## reaction CoH(PF3)4(g) + 2 SiH2I2(g) → CoSi2(s) + 4 PF3(g) + 1/2 H2(g) + 4 HI(g)
ωB97M(2) with measured sublimation enthalpies and rev-vdW-DF2's formation energy of the solid results
remark: the same calculation in ωB97M-V missed its lab check
reaction enthalpy at 298 K: 4.90 eV

## the reaction Co(EtCp)2(g) + 5 HCHO(g) → Co(s) + 2 cyclo[C(CHCH3)CHCHCHCH](g) + 5 CO(g) + 6 H2(g)
ωB97M(2) with measured sublimation enthalpies results
remark: the same calculation in ωB97M-V missed its lab check
reaction enthalpy at 298 K: 3.34 eV

## reaction Pt(MeCp)(CH3)3(g) + 3/8 CH3OH(g) → Pt(s) + cyclo[C(CH2)CHCHCHCH](g) + 3/2 C2H2(g) + 3/8 CO(g) + 17/4 H2(g)
ωB97M-V with measured sublimation enthalpies results
remark: this method missed its lab check
reaction enthalpy at 298 K: 4.14 eV

## reaction Ru(dmpd)2(g) + 13 O3(g) → Ru(s) + 14 CO2(g) + 11 H2O(g), dmpd: 2,4-dimethylpentadienyl
CCSD(T) with measured sublimation enthalpies results
reaction enthalpy at 298 K: -106.02 eV

## conversion of one W(CH$_3$)$_6$(g) with 6 O$_2$(g) to W(s), releasing 6 CO$_2$(g) and 9 H$_2$(g)
ωB97M(2) with measured sublimation enthalpies results
remark: the same calculation in ωB97M-V missed its lab check
reaction enthalpy at 298 K: -26.26 eV

## reaction Ru(tmm)(CO)3(g) + 6 AlH3(N(CH3)3)(g) → RuAl6(s) + 6 N(CH3)3(g) + 4/3 CH3CHCH2(g) + 3 CO(g) + 8 H2(g), tmm: trimethylenemethane
ωB97M-V with measured sublimation enthalpies and rev-vdW-DF2's formation energy of the solid results
remark: this method missed its lab check
reaction enthalpy at 298 K: -0.83 eV

## the reaction 5 MoI4(g) + 16 SiH2I2(g) → Mo5Si3(s) + 13 SiI4(g) + 16 H2(g)
ωB97M(2) with measured sublimation enthalpies and rev-vdW-DF2's formation energy of the solid results
remark: the same calculation in ωB97M-V missed its lab check
reaction enthalpy at 298 K: -14.57 eV

## reaction Rh(hfac)(CO)2(g) + 10 H2O(g) → Rh(s) + 7 CO2(g) + 15/2 H2(g) + 6 HF(g), hfac: hexafluoroacetylacetonate
ωB97M(2) with measured sublimation enthalpies results
remark: the same calculation in ωB97M-V missed its lab check
reaction enthalpy at 298 K: -0.89 eV

## growth of solid Ti$_5$Si$_3$ from vapor-phase reactants (5 Ti(C$_6$H$_6$)$_2$ + 9 SiH$_2$I$_2$ → Ti$_5$Si$_3$ + 10 C$_6$H$_6$↑ + 6 SiHI$_3$↑ + 6 H$_2$↑)
ωB97M(2) with measured sublimation enthalpies and rev-vdW-DF2's formation energy of the solid results
remark: the same calculation in ωB97M-V missed its lab check
reaction enthalpy at 298 K: -6.88 eV

## the reaction Ni(EtCp)2(g) + 5/3 (CH3)2NNH2(g) → Ni(s) + 7 C2H4(g) + 10/3 HCN(g)
ωB97M(2) with measured sublimation enthalpies results
remark: the same calculation in ωB97M-V missed its lab check
reaction enthalpy at 298 K: 5.87 eV

## deposition of solid Mo from one MoOCl$_4$(g) and 2 HCOOH(g), releasing 2 CO$_2$(g), 1/2 O$_2$(g) and 4 HCl(g)
ωB97M-V with measured sublimation enthalpies results
remark: this method missed its lab check
reaction enthalpy at 298 K: 1.05 eV

## overall reaction Ti(C$_6$H$_6$)$_2$(g) + SiCl$_4$(g) + 2H$_2$(g) = TiSi(s) + 2C$_6$H$_6$(g) + 4HCl(g)
ωB97M(2) with measured sublimation enthalpies and rev-vdW-DF2's formation energy of the solid results
remark: the same calculation in ωB97M-V missed its lab check
reaction enthalpy at 298 K: 1.37 eV

## reaction Cu(hfac)(cod)(g) + 1/2 [AlCl3]2(g) + 10 H2(g) → CuAl(s) + cod(g) + CH3CCH(g) + C2H4(g) + 3 HCl(g) + 2 H2O(g) + 6 HF(g), cod: 1,5-cyclooctadiene, hfac: hexafluoroacetylacetonate
ωB97M(2) with measured sublimation enthalpies and rev-vdW-DF2's formation energy of the solid results
remark: the same calculation in ωB97M-V missed its lab check
reaction enthalpy at 298 K: 1.00 eV

## deposition reaction Mo(C$_6$H$_6$)$_2$ + 2 SiH$_2$I$_2$ → MoSi$_2$ + C$_6$H$_6$ + 3 C$_2$H$_2$ + 4 HI (solid MoSi$_2$, all other species gaseous)
ωB97M-V with measured sublimation enthalpies and rev-vdW-DF2's formation energy of the solid results
remark: this method missed its lab check
reaction enthalpy at 298 K: 5.17 eV

## reaction Ru(EtCp)2(g) + Al(C2H5)3(g) → RuAl(s) + 7/2 CH3CCH(g) + 19/4 C2H4(g)
ωB97M-V with measured sublimation enthalpies and rev-vdW-DF2's formation energy of the solid results
remark: this method missed its lab check
reaction enthalpy at 298 K: 7.74 eV

## reaction Ti(N(CH3)2)2Cl2(g) + 6 SiHCl3(g) → TiSi2(s) + 3 SiCl4(g) + 2 CH3NCH2(g) + SiCl2(g) + H2(g) + 6 HCl(g)
CCSD(T) with measured sublimation enthalpies and rev-vdW-DF2's formation energy of the solid results
reaction enthalpy at 298 K: 8.30 eV

## reaction 1/2 [Cu(iPr-amd)]2(g) + 1/2 N2O(g) → Cu(s) + CH3CH(CH3)NC(CH3)NC(CH3)CH3(g) + 1/2 N2(g) + 1/2 H2O(g), iPr-amd: N,N'-diisopropylacetamidinate
ωB97M-V with measured sublimation enthalpies results
remark: this method missed its lab check
reaction enthalpy at 298 K: -1.22 eV

## reaction 2 Ni(iPr-dad)2(g) + 3/2 SiHCl3(g) → Ni2Si(s) + 2 iPr-dad(g) + 1/2 SiCl4(g) + 2 CH3CHCH2(g) + 2 CH2CCH2(g) + 4 HCN(g) + 7/2 H2(g) + 5/2 HCl(g), iPr-dad: 1,4-diisopropyl-1,4-diazabutadiene
ωB97M-V with measured sublimation enthalpies and rev-vdW-DF2's formation energy of the solid results
remark: this method missed its lab check
reaction enthalpy at 298 K: 10.19 eV

## the reaction Ir(hfac)(CO)2(g) + 4 H2O(g) → Ir(s) + CF3CHO(g) + 2 CO2(g) + 3 CO(g) + 5/2 H2(g) + 3 HF(g), hfac: hexafluoroacetylacetonate
ωB97M(2) with measured sublimation enthalpies results
remark: the same calculation in ωB97M-V missed its lab check
reaction enthalpy at 298 K: 2.06 eV

## the reaction Co(iPr-dad)2(g) + Al(CH3CH(CH2)CH3)3(g) → CoAl(s) + 3 CH3C(CH2)CH3(g) + 4 CH3CCH(g) + 4 HCN(g) + 15/2 H2(g), iPr-dad: 1,4-diisopropyl-1,4-diazabutadiene
ωB97M-V with measured sublimation enthalpies and rev-vdW-DF2's formation energy of the solid results
remark: this method missed its lab check
reaction enthalpy at 298 K: 14.63 eV

## the reaction 2 Ni(CH2CHCH2)2(g) + 3 Al(CH3)3(g) → Ni2Al3(s) + 4 CH3CHCH2(g) + 13/4 C2H4(g) + 5/2 CH4(g)
ωB97M(2) with measured sublimation enthalpies and rev-vdW-DF2's formation energy of the solid results
remark: the same calculation in ωB97M-V missed its lab check
reaction enthalpy at 298 K: -2.17 eV

## overall reaction Co$_2$(CO)$_8$ (g) + SiH$_2$I$_2$ (g) → Co$_2$Si (s) + 8CO (g) + 2HI (g)
ωB97M-V with measured sublimation enthalpies and rev-vdW-DF2's formation energy of the solid results
remark: this method missed its lab check
reaction enthalpy at 298 K: 0.43 eV

## reaction Sc(Me-amd)Cp2(g) + 1/2 Si2H6(g) → ScSi(s) + 5/2 CpH(g) + 3/2 HCN(g) + 11/4 H2(g) + 1/4 N2(g), Me-amd: N,N'-dimethylacetamidinate
ωB97M-V with measured sublimation enthalpies and rev-vdW-DF2's formation energy of the solid results
remark: this method missed its lab check
reaction enthalpy at 298 K: 5.09 eV

## the reaction 2 Ru(Me-amd)2(CO)2(g) + 6 SiH3Cl(g) → Ru2Si3(s) + 4 CH3NCCH2(g) + 3 SiCl2(g) + 4 HCN(g) + 4 CO(g) + 15 H2(g), Me-amd: N,N'-dimethylacetamidinate
ωB97M(2) with measured sublimation enthalpies and rev-vdW-DF2's formation energy of the solid results
remark: the same calculation in ωB97M-V missed its lab check
reaction enthalpy at 298 K: 15.87 eV

## the reaction TaH3Cp2(g) + 2/3 Si3H8(g) → TaSi2(s) + 2 CpH(g) + 19/6 H2(g)
CCSD(T) with measured sublimation enthalpies and rev-vdW-DF2's formation energy of the solid results
reaction enthalpy at 298 K: -0.93 eV

## reaction Ni(acac)2(g) + 2 SiH4(g) → NiSi2(s) + 2 CH2CCHCCH(g) + 3 H2(g) + 4 H2O(g), acac: acetylacetonate
ωB97M(2) with measured sublimation enthalpies and rev-vdW-DF2's formation energy of the solid results
remark: the same calculation in ωB97M-V missed its lab check
reaction enthalpy at 298 K: 6.02 eV

## the reaction Ni(iPr-amd)2(g) + SiH4(g) → NiSi(s) + 2 CH3CH(CH3)NCHCH3(g) + 4/3 CH3CCH(g) + 2 HCN(g) + 13/3 H2(g), iPr-amd: N,N'-diisopropylacetamidinate
ωB97M(2) with measured sublimation enthalpies and rev-vdW-DF2's formation energy of the solid results
remark: the same calculation in ωB97M-V missed its lab check
reaction enthalpy at 298 K: 4.74 eV

## deposition of WSi$_2$(s) from W(C$_6$H$_6$)$_2$(g) and 2/3 Si$_3$H$_8$(g), releasing 2 C$_6$H$_6$(g) and 8/3 H$_2$(g)
CCSD(T) with measured sublimation enthalpies and rev-vdW-DF2's formation energy of the solid results
reaction enthalpy at 298 K: -3.94 eV

## reaction 5 Al(CH3CH(CH2)CH3)3(g) + ScCp2Cl(g) → Al3Sc(s) + AlCp(g) + AlCl(g) + CpH(g) + 15 CH3C(CH2)CH3(g) + 7 H2(g)
CCSD(T) with measured sublimation enthalpies and rev-vdW-DF2's formation energy of the solid results
reaction enthalpy at 298 K: 13.38 eV